According to sX-LDA, Ga₂Al₃AsSb₄(010) (Cm) (thickness t = 8.6 Å) has a computed E_g of 1.2 eV.